Computed values

Formula, Symmetry, Case, Functional, a-axis lattice constant [Å], Unit cell dimension c [Å], Density [g cm⁻³], Mean nearest-neighbour distance [Å], Distance from titanium to the closest atom in its first coordination shell [Å], Longest Ti–neighbour distance in the first coordination sphere [Å]
Ti3NbC2N2, "R-3m, no. 166", P = 6 GPa, r2SCAN, 3.040, 29.80, 6.027, 2.131, 2.121, 2.159